Computed values

Crystal  Symmetry  Case  Functional  Remark  Result
β-Si3N4(0001) surface with 6.0 OH and 6.0 NH groups per nm²  -  surface O atom (bonded to Si, and to W of the adsorbate; accepting 2 H bonds from N; 0.1 Å below the adsorbate-free surface's top heavy atom) beside intact adsorbed WF6, coverage 0.67 per nm²  r2SCAN+rVV10  the surface is metastable, as it has a lower form; a bond of the surface opens  O-Si bond distance 1.63 Å; distance from surface O to the bonded W atom of the adsorbate 1.96 Å; minimum H···A hydrogen-bond distance with this atom as acceptor A and N as donor 1.83 Å
near-interfacial O_i defect in an a-HfO2/a-InGaZn4O7 stack  -  0.3 Å into the amorphous HfO2 from interface 2, bonded to 1 O at charge +2, bonded to 1 Hf + 1 In + 1 Zn at charge -2  HSE06 hybrid DFT  one site in one model; includes a wider rearrangement of the stack; the defect moves or rebonds away from this site; not converged with the cell's size; this method missed its lab check  trap energy E_T − E_V for the 0/-2 transition, with respect to the a-InGaZn4O7 valence band 2.05 eV; trap depth below the conduction band of amorphous InGaZn4O7, 0/-2 transition 0.42 eV; trap energy E_T − E_V for the 0/-2 transition, with respect to the a-HfO2 valence band 2.06 eV; trap depth below the conduction band of amorphous HfO2, 0/-2 transition 3.49 eV
Zn2SnO4 (P4122) with 25% of the Sn sites occupied by Ta (3.1×10²¹ cm⁻³)  -  periodic array of neutral dopants, at the undoped r2SCAN lattice, no spin-orbit coupling  TASK on r2SCAN geometries  not checked against measurements; one dopant per cell can't show mixed charge states; dopant states pin the Fermi level, so the carrier count is an estimate  number of conduction-band electrons per donor 0.67
Ni in place of one Ru atom 4.4 Å below the Ru(10-11) surface  -  -  rev-vdW-DF2  this method missed its lab check on pure metals  E_sub (Ni replacing Ru, vs. solid Ru and FM solid Ni) 0.38 eV
zinc-blende AlAs  F-43m  oxygen-on-arsenic substitution (OAs), net spin 0 μB at charge +1 and 1 μB at charge 0  HSE06 hybrid DFT  -  (0/1+) donor level above the valence band 1.42 eV; (0/1+) donor level below the conduction band 0.66 eV
zinc-blende InP  F-43m  carbon interstitial (C_i), neutral, 2 unpaired electrons, 1e20 defects/cm³, 300 K, relaxation-time approximation  HSE06 (partly with r2SCAN force constants) + T-matrix and Boltzmann transport  the same calculation in r2SCAN missed its lab check; leaves out scattering by the defect's spin or reorientation; rough, as an atom is too loosely held to be harmonic  frequency below which phonons contribute 50% of κ_L 1.2 THz; phonon mean free path at 50% cumulative thermal conductivity 250 nm
(001) SnF4  -  ligand transfer F* + TiCl4 → Cl* + TiFCl3, which hands Cl to a top Sn atom (originally bonded to 6 F; already with 2 Cl in place of as many F), 1.65 nm² cell  r2SCAN+rVV10  -  ΔZPE of activation from the adsorbed state 0.02 eV; zero-point energy correction to the transition-state energy, relative to the separated reactants 0.03 eV; zero-point correction to the adsorption energy before reaction 0.02 eV; ZPE correction to the reaction energy (separated reactants → separated products) 0.01 eV
fluorinated wurtzite ZnO(10-10), with 11.9 F per nm²  -  Cl atom (bonded to 2 Zn of the surface) of reacted SiCl4 (split into Cl3Si (on O) and Cl (on Zn)), coverage 0.75 per nm²  r2SCAN ΔSCF on r2SCAN+rVV10 geometries  not checked against measurements; the surface is metastable, as it has a lower form; other products may be lower  ΔBE(Cl 2p3/2) vs. Cl bonded to Si in SiCl4(g) -1.11 eV; ΔBE_initial(Cl 2p3/2) vs. Cl bonded to Si in SiCl4(g) 0.46 eV; core-hole screening part of the Cl 2p3/2 CLS relative to Cl bonded to Si in an isolated SiCl4 molecule -1.57 eV
the aqueous conversion of [WO2(C7H4O3)(OH)(H2O)]⁻ (distorted octahedral, singlet, ligand bound by 1 carboxyl O and 1 phenolic O) to [WO2(C7H5O3)(OH)2]⁻ (trigonal bipyramidal, singlet, ligand bound by 1 carboxyl O, protonated at phenolic O)  -  balanced by liquid water; ligand, in any protonation state: salicylate  ωB97M-V/SMD//B3LYP-D4 with no outer waters  not checked against measurements  standard Gibbs energy difference (products − reactants) at 25 °C 8.9 kJ/mol
amorphous Ga-Zn oxide (Ga:Zn = 1:1)  -  Zn atom (with a share of the trapped electrons; neighbours O at 1.95, 1.98 and 2.08 Å; nearest metal Ga at 2.37 Å; 4.7 Å from the defect) at an O vacancy holding one H (charge -1; as H on metal; the missing O was bonded to 1 Ga and 2 Zn; nearest metals Zn at 1.5 Å, Zn at 2.1 Å, Ga at 2.7 Å, Ga at 2.9 Å and Ga at 3.4 Å)  HSE06 on r2SCAN geometries  such values missed their lab check; a learned potential made the glass; metals trap two of the electrons  C_Q (e²qQ/h) of ⁶⁷Zn 17.6 MHz; electric field gradient asymmetry parameter 0.87
reaction Ir(C2H4)2(acac)* → Ir(C2H4)(acac)* + C2H4* on Ir(111) precovered with 5.0 C2H5 per nm²  -  1.61 nm² cell, acac: acetylacetonate  optB88-vdW//rev-vdW-DF2  the same calculation in rev-vdW-DF2 missed its lab check on clean surfaces' barriers; DFT didn't follow the whole path  activation energy (E_a) relative to the adsorbed reactant state 2.05 eV
cubic MgO  Fm-3m  pair made of a hydrogen interstitial and a gallium-on-magnesium substitution (H_i–Ga_Mg), charge +1, spin 1/2, about C4v symmetry, nucleus: Mg with 6 O at 2.04 to 2.20 Å and 1 H at 2.28 Å, 2.28 Å from the atom with the most spin, mean of 4 alike  HSE06 hybrid DFT  this charge is never the stable one  ²⁵Mg NQCC -4.09 MHz; asymmetry parameter η 0.84; Voronoi spin population of the atom -0.001 electrons
R3m-phase InGaZnO4 doped on the In site at V/(V + In) = 11.1 at.% (1.4×10²¹ V atoms/cm³)  -  crystal with Ga and Zn in separate layers, periodic array of neutral dopants, at the undoped r2SCAN lattice, site symmetry m, no spin-orbit coupling  HSE06 on r2SCAN geometries  not checked against measurements  computed bandgap of the undoped material 2.995 eV
pristine Ta(110) surface  -  reaction WF5* → WF4* + F* (further dissociation; following WF6 → WF5* + F*; the grafted W is bonded to four Ta of the surface), 1.23 nm² cell  transition-state theory on rev-vdW-DF2//r2SCAN+rVV10  not checked against measurements; its electronic state is in doubt; the starting surface has a lower form  log10 of k in 1/s for the activated step at a temperature of 100 °C 9.1; log10 of k in 1/s for the activated step at a temperature of 200 °C 9.7; log10 of k in 1/s for the activated step at a temperature of 300 °C 10.1; log10 of k in 1/s for the activated step at a temperature of 400 °C 10.4
gas-phase abstraction Sc(N(CH3)2)3 + OH → Sc(CH3NCH2)(N(CH3)2)2 + H2O  -  -  r2SCAN-D4//ωB97X-D3(BJ)  the same calculation in ωB97M-V missed its lab check on activation energies; the saddle lies below the separated products  enthalpy of the doublet transition state relative to the separated reactants at 298 K -235.1 kJ/mol
amorphous multicomponent oxide with In, Ga and Zn cations in a mole ratio of 5:1:3  -  O atom (bonded to 1 In, 1 Ga and 1 Zn; 2.66 Å from the defect) at interstitial H (charge -1; as H on metal; nearest metals Zn at 1.7 Å, In at 1.9 Å, Zn at 2.5 Å, Ga at 2.9 Å and In at 3.2 Å)  r2SCAN meta-GGA  such values missed their lab check; a learned potential made the glass; usually not the lowest form at this charge  ¹⁷O NMR quadrupolar coupling parameter C_Q 5.14 MHz; electric field gradient asymmetry parameter 0.65